| compound | case | functional | remark | apparent reaction barrier measured from the isolated neutral site and gaseous HF [eV] |
|---|---|---|---|---|
| a regular In-O bond near the interface of Al2O3 on cation-terminated In0.5Ga0.5As(001) | 0.5 Å into the amorphous Al2O3 from interface 1, the upper cation-terminated (001) face of In0.5Ga0.5As against Al2O3, total charge 0, reaction: among the atoms of In-O + HF, a step that breaks In-O and F-H and forms O-H | RPBE | one path at one site in one model; a more direct path may be much lower; not checked against measurements | 1.19 |